When Ca2Zr2Se3Te3 (space group Amm2) is calculated with rev-vdW-DF2, the crystallographic density D_x is 4.743 g cm⁻³, the mean nearest-neighbour distance is 2.810 Å, the lattice parameter a is 6.418 Å, the b-axis lattice constant is 7.065 Å, the lattice constant c is 13.63 Å and the average nearest-neighbor distance at the 2-coordinate Ca site is 3.017 Å.
We ran PBEsol on Cu₂AuAg (space group Pmm2) and found that its crystallographic density D_x is 12.48 g cm⁻³, its mean nearest-neighbour distance is 2.682 Å, its lattice parameter a is 2.776 Å, its b-axis lattice constant is 4.315 Å, its lattice constant c is 4.797 Å and its average nearest-neighbor distance at the 12-coordinate Cu site is 2.730 Å.